{"formula": "RbHfTaO5", "sg": "C2/m, #12", "xc": "r2SCAN", "calculated density [g cm⁻³]": 6.88, "energy above the lowest-energy combination of other phases [meV per atom]": 30, "E_coh [eV per atom]": 6.84}